When the band of the bend of OH bonded to two Hf (the higher in wavenumber of 2 such; one mode per cell) at the reacting site before the step OH* + aniline → NHPh* + H2O on hydroxylated monoclinic HfO<sub>2</sub>(-111) with terminal and bridging OH densities of 2.3 and 2.3 nm⁻² respectively (supercell cross-section 1.3 nm²) is calculated with rev-vdW-DF2 (remark: such values missed their lab check in r2SCAN+rVV10), the harmonic wavenumber is 1080 cm-1.